According to r²SCAN+rVV10, the reaction AlMe3 → AlMe2* + Me* (AlMe3 = trimethylaluminium) at a full inhibitor layer of butanethiol (bound by BuSH → C4H9* + S* + ½ H2; 2.7 per nm²), less one molecule per cell, on pristine W(110) (1.48 nm² surface unit cell) (remark: not checked against measurements; from a constrained structure, not a true saddle) has a transition-state energy (relative to the separated reactants) of -1.97 eV.
At the PBEsol (partly with r²SCAN force constants) + T-matrix level, an interstitial As atom (As_i) in diamond (C) (q = +1, spin state 2S = 2) (remark: not checked against measurements; leaves out scattering by the defect's spin or reorientation; from a small supercell, whose images affect the defect strongly) shows a resonant phonon-scattering frequency of 6.2 THz.
According to r²SCAN+rVV10, an isolated Cs atom on suspended single-layer h-BN containing a hexavacancy whose 6 edge atoms are each passivated by one H (at the transition state for crossing the sheet) has a distance from the sheet's mid-plane of 0.12 Å, a Bader charge of Cs of 0.75 e, a Hirshfeld moment of Cs of 0.17 μB, a net spin moment of 1 μB, a shortest Cs-H distance of 2.50 Å and a shortest Cs-B distance of 2.94 Å.
According to HSE06 on r²SCAN geometries, an In atom (bonded to 6 O; 3.55 Å from the defect) at interstitial H (charge +1; as a hydroxyl; nearest metals Zn at 2.3 Å, Zn at 2.4 Å, In at 2.5 Å, Ga at 2.7 Å and Ga at 3.4 Å) in amorphous InGaZnO4 of low density (5.53 g/cm³) (remark: such values missed their lab check, which had only other elements; a learned potential made the glass) has a quadrupole coupling C_Q of ¹¹⁵In of 169 MHz.